C on O's site in monoclinic ZrO2 (space group P21/c) (on the O site with 3 Zr neighbours at a mean 2.09 Å, net spin 1 μB at charge +1 and 0 μB at charge 0, in a metastable form at charge 0) was studied in DD-r2SCAN (remark: one charge is never the lowest (negative U); the host also self-traps holes; such values missed their lab check), where its free-to-bound emission linewidth at 0 K (hole capture in charge state 0) equals 0.58 eV.
Within transition-state theory with Eckart tunneling on PBE0-D3(BJ)//ωB97X-D3(BJ), the gas-phase protolysis MoHCp2(OH) + H2O → MoCp2(OH)2 + H2 (remark: the same calculation in ωB97M-V missed its lab check on rates) is found to have a log10 k_HPL at 100 °C (k in cm³/molecule/s) of -38.9, a log10 k_HPL at 200 °C (k in cm³/molecule/s) of -33.5, a log10 k_HPL at 300 °C (k in cm³/molecule/s) of -29.9 and a log10 k_HPL at 400 °C (k in cm³/molecule/s) of -27.4.
Within LAK on r2SCAN geometries, an O atom (bonded to 3 In and 1 Ga; 3.10 Å from the defect) at an O vacancy holding one H (charge +1; as H on metal; the missing O was bonded to 1 In and 2 Ga; nearest metals Ga at 1.6 Å, Ga at 2.8 Å, In at 2.8 Å, In at 2.9 Å and Zn at 3.2 Å) in amorphous indium gallium zinc oxide with an atomic ratio of In:Ga:Zn = 1:2:1 (remark: such values missed their lab check; a learned potential made the glass; the sign means little, as η is near 1) is found to have a ¹⁷O quadrupole coupling C_Q (eQV_zz/h) of -3.02 MHz.
A Ga atom (neighbours O at 1.86, 1.90, 1.91 and 1.99 Å; H at 1.63 Å; nearest metal Ga at 3.00 Å; 1.63 Å from the defect) at an O vacancy with one H 2.9 Å away (charge -1; as H on metal; the missing O was bonded to 2 In and 2 Ga; the metals nearest to the vacant site are Zn at 0.9 Å, In at 2.2 Å, In at 2.4 Å, Ga at 2.6 Å and Zn at 3.4 Å) in amorphous indium gallium zinc oxide with an atomic ratio of In:Ga:Zn = 2:3:1 was studied in HSE06 ΔSCF on r2SCAN geometries (remark: not checked against measurements; a learned potential made the glass; metals trap two of the electrons, and in HSE06 such forms are almost never as stable as charge +1; without the cell's charged background, about 0.2 eV higher per unit of positive charge), where its E_B(Ga 2p) − ⟨E_B(Ga 2p, defect-free film)⟩ equals -0.37 eV.
An O atom (bonded to 1 Ga and 2 Zn; 3.78 Å from the defect) at an O vacancy with one H 3.8 Å away (charge -1; as H on metal; the missing O was bonded to 2 Ga and 1 Zn; the metals nearest to the vacant site are Zn at 1.7 Å, Ga at 1.8 Å, Zn at 2.1 Å, Zn at 2.4 Å and Zn at 2.8 Å) in amorphous GaZnO_x (Ga/Zn = 1/2) was studied in DFT-r2SCAN (remark: such values missed their lab check; a learned potential made the glass; metals trap two of the electrons, and in HSE06 such forms are almost never as stable as charge +1), where its ¹⁷O quadrupole coupling C_Q (eQV_zz/h) equals 5.31 MHz and its EFG tensor asymmetry equals 0.16.
Within HSE06+D3(BJ), a W vacancy (V_W) close to the interface between amorphous HfO2 and the underlying monolayer WS2 (3.1 Å into the monolayer WS2 from interface 2, at a site bonded to 6 S) (remark: one site in one model; a metastable level; the carrier is trapped on other atoms nearby; this method missed its lab check) is found to have an energy separation from the monolayer WS2 VBM up to the (0/-1) transition level of 0.69 eV, a (0/-1) transition level below the conduction band minimum of monolayer WS2 of 1.38 eV, an E(0/-1) − E_V, with E_V of amorphous HfO2 of 2.05 eV and a (0/-1) charge transition level below the CBM of amorphous HfO2 of 3.51 eV.
Within harmonic transition-state theory on optB88-vdW//rev-vdW-DF2, Rh(100): C2H2* → 2 CH* (remark: the same calculation in rev-vdW-DF2 missed its lab check on barriers) is found to have a lg(k_fwd/s⁻¹) at 200 °C of -0.3, a lg(k_fwd/s⁻¹) at 300 °C of 2.1, a lg(k_fwd/s⁻¹) at 400 °C of 3.7, a log10 of the site-normalized backward rate constant in s⁻¹ at unit coverages, 300 °C of -2.4 and a reactive sticking coefficient at 300 °C (log10) of 0.0.
Within rev-vdW-DF2, an ordered monolayer of the thiol C6H6S (R-SH → RS* + H*, R = phenyl, H* on a surface anion) on unpassivated (10-10) face of wurtzite ZnO (2.98 molecules per nm², 1 per cell) (remark: this kind of calculation missed its lab check; such changes were mostly too negative) is found to have a surface-dipole contribution to the work function change on coating (vacuum-level step, no band bending) of -0.68 eV.
A Zn atom (bonded to 4 O; 3.03 Å from the defect) at an O vacancy holding two H (charge +2; as one H on metal and a hydroxyl; the missing O was bonded to 3 Ga; nearest metals Ga at 1.9 Å, Ga at 2.0 Å, Ga at 2.1 Å, Zn at 3.0 Å and Ga at 3.1 Å) in amorphous GaZnO_x (Ga/Zn = 5/1) was studied in HSE06 on r2SCAN geometries (remark: such values missed their lab check; a learned potential made the glass), where its C_Q(⁶⁷Zn) equals -11.9 MHz.
Co on Y's site in cubic Y2O3 (space group Ia-3) (charge -2, spin 1, on the Y site with 6 O at a mean 2.28 Å, about C1 symmetry, nucleus: O with 4 Y at 2.24 to 2.30 Å, 3.74 Å from the atom with the most spin) was studied in r2SCAN on HSE06 geometries, where its nuclear quadrupole coupling constant of ¹⁷O equals -0.80 MHz and its Voronoi spin population of the atom equals -0.019 electrons.
Within DLPNO-CCSD(T)/CBS//B3LYP-D4 plus ωB97M-V/SMD solvation, the reaction in water with HCl and Sn(OH)3(OSnF2(OH)) as reactants and SnF2Cl(OH) and Sn(OH)4 as products (undissociated molecules at 1 mol/L in pure water, no explicit solvent) (remark: checked against only a few measurements) is found to have a ΔG of reaction (25 °C) of -54.7 kJ mol⁻¹.
Within PBE0-D3(BJ)/SMD//B3LYP-D4, the wet-etch step in which aqueous F⁻ breaks the Si-O bond of the SiO2 cluster model Si(OH)2F-OSi(OH)3 (2 further explicit waters, etchant at 1 mol/L, associative path) (remark: this method missed its lab check) is found to have a ΔG_RC relative to isolated reactants (T = 25 °C) of -28.5 kJ mol⁻¹, a G(TS1) − G(separated reactants) for Si–F formation at 25 °C of -2.7 kJ mol⁻¹, a Gibbs free energy change for forming the intermediate adduct from the separated reactants at 25 °C of -21.1 kJ mol⁻¹, a Gibbs energy at 25 °C of the second transition state, where the silicon–oxygen bond breaks, referenced to infinitely separated reactants of 36.1 kJ mol⁻¹ and a ΔG_PC relative to isolated reactants (T = 25 °C) of -16.4 kJ mol⁻¹.
MeOH adsorbed on bare 4H-SiC(11-20) (coverage 0.93 per nm², reacted: split into CH3O (on Si) and H (on C), 1 O-H bond opened) was studied in ωB97M-V//r2SCAN+rVV10 (remark: the same calculation in r2SCAN+rVV10 missed its lab check; other products may be lower), where its E_ads for reactive adsorption from the gas phase (negative if exothermic) equals -3.47 eV.
the splitting of the silicon model compound Si(SiH3)F2-SiH3 at the Si-Si bond by the OH⁻ anion in water (no further explicit waters, etchant at 1 mol/L, associative path) was studied in LC-ωPBE-D3(BJ)/SMD//B3LYP-D4 (remark: this method missed its lab check; no saddle was found, so a constrained structure stands in for it; with so few waters the separated reactants lie too high, so the etchant seems too reactive), where its G(TS1) − G(separated reactants) for Si–O formation at 25 °C equals 22.3 kJ mol⁻¹.
CH3CH2CH(ads) → CH3CH2C(ads) + H(ads) on Al-terminated D023-ZrAl3(110) was studied in RPBE//rev-vdW-DF2, where its reaction barrier measured from the adsorbed reactant equals 1.33 eV.
An In atom (bonded to 5 O; to 6 O without the defect; 2.54 Å from the defect) at an O vacancy (charge +2; the missing O was bonded to 3 In; nearest metals In at 2.3 Å, In at 2.5 Å, In at 2.8 Å, In at 3.0 Å and In at 3.1 Å) in amorphous In-Ga-Zn oxide (In:Ga:Zn = 4:1:1) was studied in DFT-r2SCAN (remark: such values missed their lab check, which had only other elements; a learned potential made the glass), where its ¹¹⁵In nuclear quadrupole coupling constant (C_Q) equals 128 MHz and its EFG tensor asymmetry equals 0.57.
Within DFT-HSE06, F on O's site next to La on Al's site in alpha-Al2O3 (space group R-3c) (in its lowest form at each charge) (remark: not checked against measurements) is found to have a charge-state +1 relaxation volume, Fermi level pinned to the valence band edge of 19.2 Å3, a relaxation volume (charge state +1, electron reservoir at the CBM) of 27.4 Å3, a strain derivative of the defect formation energy, dE_f/dε, for biaxial tension in the (001) plane, q = +1, E_F at the VBM of -547 meV/%, a strain derivative of the defect formation energy for uniaxial stress along [100] (tensile strain positive), charge state +1, E_F at the VBM, minimum over defect orientations of -201 meV/% and a max ∂E_form/∂ε for [100] uniaxial stress, tension positive, maximum taken over orientations, charge state q = +1, ε_F = VBM of -177 meV/%.
a shorted FeCAP made of (001)-oriented Pca21 Hf0.5Zr0.5O2 and Mo(110) electrodes (8 cation planes thick, ordered alloy, bcc Mo strained to fit the film, abrupt single-domain model, polarization counted from cubic fluorite, with Mo in place of all the outermost cations and 1 O added for each outermost cation at its top interface, polarized toward the top interface) was studied in PBEsol with a finer k-mesh on r2SCAN+rVV10 geometries (remark: the same calculation in HSE06 missed its lab check), where its E_C − E_F at the interface that the polarisation points away from equals 1.40 eV, its n-type Schottky barrier with polarisation pointing towards the interface equals 2.01 eV, its hole barrier height for polarization directed away from the interface equals 2.66 eV and its hole barrier Φ_h at the interface with positive bound polarization charge equals 2.05 eV.
C on Ga's site with added H near the interface of Al2O3 on GaN(0001) (3.3 Å into the GaN from interface 1, the Ga face, (0001), of GaN against Al2O3) was studied in HISS (remark: one site in one model; the passivant doesn't stay bonded at the defect; not checked against measurements), where its hydrogen binding energy (positive when bound, relative to the free atom) for a charge-conserving reaction at q = +2 equals 4.63 eV, its hydrogen binding energy (positive when bound, relative to the free atom) for a charge-conserving reaction at q = +1 equals 2.88 eV and its E_b vs. free H atom (E_F = E_v + E_g/2 in GaN, > 0 if bound) equals 3.53 eV.
An O atom (bonded to 3 Al at 1.74 to 1.89 Å; 2.5 Å from the defect's centre; 5.1 Å into the amorphous Al2O3 from the interface) at an O vacancy (charge 0; 5.2 Å into the amorphous Al2O3 from the interface) in a stack of amorphous InGa3Zn2O8 capped with amorphous Al2O3 was studied in r2SCAN ΔSCF on HSE06 geometries (remark: atoms' shifts narrowly missed their lab check; one small model of the interface), where its ΔBE(O 1s) vs. the interior mean of defect-free amorphous Al2O3 equals -0.74 eV.
the homogeneous gas-phase protolytic reaction between WOCl4 and PH3 producing WO(PH2)Cl3 and HCl was studied in PBE0-D3(BJ)//ωB97X-D3(BJ) (remark: the same calculation in ωB97M-V missed its lab check on transition metals' reaction enthalpies), where its molar reaction enthalpy Δ_rH at T = 298 K equals 50.9 kJ mol⁻¹.
Within DFT-r2SCAN, an O-site vacancy complexed with an Al atom occupying a Si lattice site in sinoite (Si2N2O) (in its lowest form at each charge) (remark: not checked against measurements) is found to have a charge-state +1 relaxation volume, Fermi level pinned to the valence band edge of 8.5 Å3, a relaxation volume (charge state +1, electron reservoir at the CBM) of 19.1 Å3, a strain derivative of the defect formation energy, dE_f/dε, for biaxial tension in the (001) plane, q = +1, E_F at the VBM of -70 meV/% and a strain sensitivity of the charged-state formation energy at the VBM, q = +1, uniaxial tensile stress along [100], signed per unit tensile strain of 57 meV/%.
The reaction O-H* + La(iPrCp)3 → O-La(iPrCp)2* + iPrCpH (first ligand exchange) on α-cristobalite SiO2(101) with a single-silanol density of 4.9 nm⁻² (1.63 nm² cell) was studied in r2SCAN+rVV10, where its shift in the cell's dipole toward the vacuum after the step and purge of any gaseous product, referenced to the pre-step surface equals 0.77 e Å.
Si–Si bond rupture on H₂O attack in aqueous medium (silicon represented by the cluster Si(OH)3–Si(SiH3)3) (3 further explicit waters, in pure water, an alternative to the lowest path found, associative path) was studied in ωB97M-V/SMD//B3LYP-D4 (remark: this method missed its lab check), where its maximum Gibbs energy rise from the reactants or any minimum to a later transition state at 25 °C equals 71.6 kJ mol⁻¹.
A vanadium atom occupying a Ga lattice site in α-Ga2O3 (space group R-3c, no. 167) was studied in r2SCAN with HSE06 band edges (remark: this method missed its lab check on levels), where its zero-phonon line (ZPL) for electron capture at q = +2 equals 2.38 eV, its Franck–Condon relaxation energy on electron trapping by the +2 charge state equals 1.04 eV, its average phonon energy ⟨ħω⟩ for electron trapping at a defect of charge +2 equals 77 meV, its lower bound on the Huang–Rhys factor S for electron capture in charge state +2 equals 13.6, its classical barrier for nonradiative electron capture in the +2 charge state equals 0.43 eV and its emission FWHM at room temperature for electron capture in charge state +2 equals 0.70 eV.
An Os atom occupying a Ga lattice site in GaP (net spin 0 μB at charge +1 and 1 μB at charge 0) was studied in HISS (remark: such barriers missed their lab check, and real ones can be far lower), where its nonradiative electron capture barrier in the Marcus approximation, charge state +1 before capture equals 1.80 eV, its classical barrier for hole capture at charge state 0 (configuration-coordinate diagram) equals 1.11 eV and its Marcus barrier height for hole trapping at the defect with charge 0 equals 0.88 eV.
Within PBEsol + non-self-consistent spin-orbit coupling on rescaled r2SCAN geometries, a free-standing (0001) slab, 3.02 nm thick, of MoP (space group P-6m2, no. 187) (19 atomic layers, both faces Mo-terminated, with 5.5 F atoms/nm² adsorbed in an ordered layer on the top face, 300 K, current along [1-100]) (remark: not checked against measurements) is found to have a G_ball/W (ΔE_F = -0.2 eV) of 23.2 G₀/nm, a G_ball/W (ΔE_F = -0.1 eV) of 23.1 G₀/nm, a G_ball/W (ΔE_F = +0.1 eV) of 21.9 G₀/nm and a G_ball/W (ΔE_F = +0.2 eV) of 21.1 G₀/nm.
Within r2SCAN with HSE06 band edges + a hydrogenic model with r2SCAN's band mass, a Be atom occupying an In lattice site in InAl3P4 (space group P-43m, no. 215) (an ordered alloy) (remark: the host's gap may be too narrow; this method missed its lab check) is found to have a transition level ε(0/-1) measured from the VBM of 0.14 eV and a transition level ε(0/-1) measured down from the CBM of 2.26 eV.
Within ωB97M-V/SMD//B3LYP-D4, the intermediate in the aqueous cleavage of the Si-O bond of Si(OSiH3)2(CH3)-OSiH3 (a cluster model of a low-k organosilicate) by HF2⁻ with NH4⁺ (3 further explicit waters, etchant at 1 mol/L, its parts already together, associative path; at this point: adduct) is found to have a Si-O Wiberg bond order (bond to the leaving group) of 0.51.
CH3OH* dissociation to CH2OH* and H* on Ru(0001) with 1.9 preadsorbed methylcyclopentadienyl groups per nm² (1.59 nm² cell) was studied in harmonic transition-state theory on rev-vdW-DF2 (remark: this method missed its lab check on clean surfaces' barriers; any barrier to entering the layer is left out), where its decadic logarithm of the reactive sticking coefficient at 300 °C in the absence of blocking by the layer equals -3.7.
Within DFT-r2SCAN, the 12 non-hydroxyl O atoms (those within 4 Å of the defect) at interstitial H (charge -1; as a hydroxyl; nearest metals Zn at 2.3 Å, Zn at 2.4 Å, In at 2.8 Å, Zn at 3.0 Å and In at 3.0 Å) in amorphous In-Zn oxide (In:Zn = 1:2) (remark: not checked against measurements; a learned potential made the glass; it may ionize in a larger cell; metals trap two of the electrons, and in HSE06 such forms are almost never as stable as charge +1; without the cell's charged background, about 0.2 eV higher per unit of positive charge) is found to have a mean initial-state O 1s core-level shift (CLS) in binding energy vs. the same atoms without the defect of 0.02 eV.
interstitial H near the interface of amorphous Al2O3 on ZnO(11-20) (2.7 Å into the amorphous Al2O3 from interface 1, bonded to 1 O at charge +1, bonded to 2 Al at charge -1) was studied in DFT-HSE06 (remark: one site in one model), where its total spin magnetisation in charge state -1 equals 0.00 Bohr magnetons, its shortest bond length of the H atom, to Al, charge state -1 equals 1.653 Å and its atomic charge of H in the intrinsic atomic orbital basis, charge state -1 equals -0.26 e.